Compound; Symmetry; Method; Bulk modulus [GPa]
HfCo3Al2; P-3m1; r2SCAN; 164
O3-type sodium chromium disulfide; -; r2SCAN; 66